Calculated properties

Formula; Case; Functional; Remark; Result
ferroelectric Pca2_1 ZrO2(001) film sandwiched between Ti-terminated TiN(111) electrodes under short-circuit conditions; 8 cation planes thick, rock-salt TiN strained to fit the film, abrupt single-domain model, polarization counted from cubic fluorite, with 1/2 N added for each outermost cation at its top interface, polarized away from the top interface, at the interface that the polarization points away from; r2SCAN+rVV10; not checked against measurements; "interlayer spacing between the last cation layer of the film and the first electrode layer 2.79 angstrom; buckling Δz of the first electrode plane 0.13 angstrom; net charge of the nearer electrode half by Bader partitioning, normalised to interface area 9.87 e/nm²; average Bader charge of the film's outermost N atoms -1.77 e; average Bader charge of the film's outermost O atoms -1.38 e; maximum height of the film's N atoms above its outermost cation plane 1.54 angstrom"
a-SiO2 with 4.1 F/nm²; "etch step (*O)SiF3 + Cl(g) → *O• + SiClF3(g) (Cl• breaking the last Si-O back bond, from the Si side; once the site has reacted with 2 HF), Si site with initial d(Si–F) = 1.56, 1.57, 1.57 Å and d(Si–O) = 1.60 Å, 1.45 nm² supercell"; r2SCAN+rVV10; "not checked against measurements; one patch of a glass that a learned potential made; one site of one small amorphous model; the surface is metastable, as it has a lower form"; ΔE_des of the gaseous product 0.55 eV